r²SCAN+rVV10 gives Np2PaLi3Te6 (space group C2/m) an average volume per atom of 29.5 A^3/atom.
r²SCAN+rVV10 predicts that WTaSeS3 (space group Pm) has a second-order elastic constant C46 of 3.8 GPa.